Calculated properties

According to r²SCAN, Mn3Pt (space group P63/mmc) has an unscreened Drude plasma energy of 3.63 eV, an energy of the lowest-lying plasmon of 11.17 eV, a solar absorptance at zero transmittance of 44 %, a visible light transmittance of a 10 nm film of 20 % and an average interband ε₂ between 800 and 2500 nm of 30.
At the r2SCAN shifted to the HSE06 gap level, Sr2CuF7 (space group C2/c) shows an index of refraction along b at a wavelength of 589 nm of 1.46, a refractive index at 589 nm in a direction 25° from the a axis of 1.66 and a 589 nm refractive index for polarization 39° off the c-axis of 1.67.
According to r2SCAN+U, BiMnRhO6 (space group P42nm) has a plasma frequency of 1.14 eV, a √⟨v_F²⟩ of 1.04 ×10⁵ m/s, a ρλ of 52.5 ×10⁻¹⁶ Ω m², a lowest plasma frequency ωp of 0.70 eV, a maximum Drude plasma frequency of 1.31 eV and a ρλ product along the best axis of 41.9 ×10⁻¹⁶ Ω m².
According to r²SCAN, TlCrO4 (space group Pnma) has a conduction-band density-of-states effective mass of 7.7 m₀, a CB effective density of states at 300 K of 5.4e+20 per cm³, an energy difference between the first and second conduction bands of 0.00 eV, a hole mass of 4.6 m₀, a mh* (DOS) of 5.9 m₀ and an effective density of states at the valence band edge at 300 K of 3.6e+20 per cm³.
At the r²SCAN level, Pd2ZnAl (space group P4/mmm) shows an ε2^inter(0.5 eV) of 72, an ε2^inter(0.75 eV) of 17, an ε2^inter(1 eV) of 7.1, an ε2^inter(1.25 eV) of 3.9, an ε2^inter(1.5 eV) of 2.6 and an ε2^inter(2 eV) of 3.0.
According to r²SCAN, BaYPd10 (space group Pmmm) has a DOS at EF of 0.93 per eV per atom.
According to r2SCAN+U, CaV4O8 (space group C2/m) has a spin splitting between the valence band edges of 2.43 eV and an opposite-spin CBM relative to the overall CBM of 0.73 eV.
According to r²SCAN, SrMg2AuSn (space group I4mm) has a shear elastic modulus of 24.1 GPa, a modulus of elasticity of 62.4 GPa, a Poisson ratio of 0.29, a mass density of 5.84 g/cm³, a bulk modulus of 50.2 GPa and a universal anisotropy factor AU of 0.19.
According to r²SCAN, CaSiF6 (space group Fm-3m) has a r2SCAN band gap without spin-orbit coupling of 8.33 eV.
According to r²SCAN, Zn4In2O7 (space group P63/mmc) has a VB1–VB2 splitting of 0.00 eV.
At the r2SCAN+rVV10 level, ZnIn3AsSe4 (space group P1) shows a conduction-band effective mass of 0.13 m₀.
According to r²SCAN, karrooite (MgTi2O5) (space group Cmcm) has a VB1–VB2 splitting of 0.00 eV.